{"compound": "AlGa4CuTe8", "space_group": "P-42m, No. 111", "method": "r2SCAN", "remark": "without LO-TO splitting", "highest zone-center phonon frequency [cm⁻¹]": 315}
{"compound": "Lu2OSeF2", "space_group": "R-3m, No. 166", "system": "+2% biaxial strain in the (11-20) plane, other dimensions held", "method": "PBEsol", "remark": "without LO-TO splitting", "highest zone-center phonon frequency [cm⁻¹]": 514}
{"compound": "CsSiO6I", "space_group": "P312", "method": "r2SCAN", "remark": "without LO-TO splitting", "highest zone-center phonon frequency [cm⁻¹]": 769}
{"compound": "Ga3In3As2P4", "space_group": "Pmm2, No. 25", "method": "PET-OMAD-S (machine-learned potential)", "remark": "without LO-TO splitting", "highest zone-center phonon frequency [cm⁻¹]": 345}
{"compound": "SnAl2BaO6", "space_group": "P-3m1, No. 164", "method": "SevenNet-0+D3(BJ) (machine-learned potential)", "remark": "without LO-TO splitting", "highest zone-center phonon frequency [cm⁻¹]": 964}
{"compound": "In2AgAsSe2", "space_group": "I-4m2, No. 119", "method": "PBEsol", "remark": "without LO-TO splitting", "highest zone-center phonon frequency [cm⁻¹]": 216}
{"compound": "WVNb", "space_group": "P-3m1, No. 164", "system": "+1.8% shear strain between [0001] and [1-100]", "method": "HISS", "remark": "doubtful: it relaxed to a cell whose proportions differ from the given one's by over 8%; without LO-TO splitting", "highest zone-center phonon frequency [cm⁻¹]": 297}
{"compound": "CoNiTa4", "space_group": "I422, No. 97", "system": "+1.5% uniaxial strain along [001], other dimensions held", "method": "EAM (force field)", "remark": "without LO-TO splitting", "highest zone-center phonon frequency [cm⁻¹]": 288}